r2SCAN run on Cs3Te2Se2 (P-1) (remark: doubtful: it includes the strain energy of another functional's geometry) finished: formation energy = -0.93 eV/atom